With r2SCAN+rVV10, we obtain for C10H18O4Sn2 [P-1, triclinic] a density-of-states mass md* for holes of 4.5 m_e, a VB effective density of states at 300 K of 2.4e+20 per cm³ and a ΔE(VB1–VB2) of 0.18 eV. Calculations on La3Zn2 [I4/mmm] with r²SCAN yield an average Bader volume per La atom of 29.0 Å³ and an average Bader volume per Zn atom of 28.1 Å³.